Simulation summary

With SG4, we obtain for TaN (P63/mmc) a density of states within about 0.4 eV of the Fermi level of 0.267 states/eV per atom.
With HISS, we obtain for Pb2SeTe (Pmm2) (+1.6% uniaxial strain along [010]) a lowest optical phonon at the zone centre (negative if imaginary) of -57.62 cm⁻¹.
With CHGNet 0.3.0+D3(BJ) (machine-learned potential), we obtain for Ga4Te3Se3 (P1) (at 6 GPa) a volume of 24 Å³/atom.
Calculations on In3Al2NP4 (#44) with rMS-RPBEl yield a mean electron effective mass of 0.13 m_e.
Calculations on Sr2Sc intermetallic (#166) with PET-MAD-S 1.6 (machine-learned potential) yield a lowest optical phonon at the zone centre (negative if imaginary) of 41.13 cm⁻¹.
Calculations on TaIr5 intermetallic (#12) with PBEsol yield a volume of 15 Å³/atom.
Calculations on EuIr2Ge2 (I4/mmm) with MS-PBEl yield a net magnetic moment of 1.4 μB/atom.
Calculations on calcium metaniobate (CaNb2O6) (#12) with PBEsol yield a bulk modulus of 101 GPa.
Calculations on PtZnAg2 intermetallic (#187) with HSE06 yield a density of states within about 0.2 eV of the Fermi level of 0.245 states/eV per atom and a mean Fermi velocity of 10.28 10⁵ m/s.
With rVV10, we obtain for Hf2PtSe6 (hafnium platinum selenide) (#164) a shear modulus (Hill average) of 24.22 GPa, a Young's modulus (Hill average) of 60.11 GPa, an elastic constant C11 of 120.5 GPa, an elastic constant C12 of 29.87 GPa, an elastic constant C13 of 15.54 GPa and an elastic constant C33 of 39.44 GPa.
Calculations on Cd3HgZn2TeSe5 (Cm) with PET-OMat-S (machine-learned potential) yield a transverse speed of sound in a polycrystal of 1.755 km/s and an elastic Debye temperature of 190.9 K.
Calculations on LuGeS (#129) with MACE-MPA-0 (machine-learned potential) (remark: without LO-TO splitting) yield a highest zone-center phonon frequency of 246 cm-1.